(110)-oriented Ta3MoSi2 surface [Fmm2], 6.5 Å thick layer | r²SCAN | N(E) within ~0.2 eV of EF 0.575 states/eV per atom
(101)-oriented WAl surface [P4/nmm], 11.3 Å thick layer | r2SCAN+SOC | N(E) within ~0.2 eV of EF 0.402 states/eV per atom
(001)-oriented MnCo2 surface [Cmcm], 5.8 Å thick layer | GGA-PBEsol (remark: doubtful) | N(E) within ~0.2 eV of EF 1.494 states/eV per atom | spin polarization near EF -14.71 % | maximum spin magnetic moment on a single atom 2.106 μB
(001)-oriented LaSn surface [Cmcm], 6.6 Å thick layer | GGA-PBEsol | N(E) within ~0.2 eV of EF 1.405 states/eV per atom